First-principles data

[r²SCAN+U+rVV10] Tl2CaMnCl6 (R-3): mean net atomic charge of Tl from Bader analysis = 0.78 e, mean net atomic charge of Ca from Bader analysis = 1.59 e, mean net atomic charge of Mn from Bader analysis = 1.48 e, mean net atomic charge of Cl from Bader analysis = -0.77 e
[r²SCAN] Mg₄Cu₅Zn (P4/mmm): mean net atomic charge of Mg from Bader analysis = 1.56 e, mean net atomic charge of Cu from Bader analysis = -1.26 e, mean net atomic charge of Zn from Bader analysis = 0.06 e